DFT results

harmonic transition-state theory on RPBE//rev-vdW-DF2 gives the reaction MoOF3* → MoOF2* + F* on Mo(110) precovered with 10.7 O per nm² (1.12 nm² cell) (remark: the layer rearranges into a higher form than its reference, and a lower one may exist; an adsorbed state may be short-lived; the layer has a lower arrangement that the search missed) a log10(k_rev/s⁻¹) at 300 °C, per site at unit coverages of 1.9.